1. CsPbI2Br perovskite (P4/mmm): PBE (remark: doubtful: the cell and its end members may not have kept one structure) energy relative to the composition-weighted average of CsPbBr3 and CsPbI3 in their Pm-3m forms 2.479 meV/atom
2. Cs2Pb2IBr5 (I4/mmm): PBE (remark: doubtful: the cell and its end members may not have kept one structure) energy relative to the composition-weighted average of CsPbBr3 and CsPbI3 in their Pm-3m forms 3.230 meV/atom